EuCu11SiO4(PO4)3 in Cm was studied in r2SCAN meta-GGA (remark: the magnetic order is undecided), where its largest atomic moment equals 6.59 μB, its magnetisation equals 0.20 T and its lead of parallel spins over the best other order equals -1 meV per magnetic atom.
Within r2SCAN+rVV10, Pb2O3 in R3c is found to have a shear modulus of 41 GPa and a Young's modulus of 109 GPa.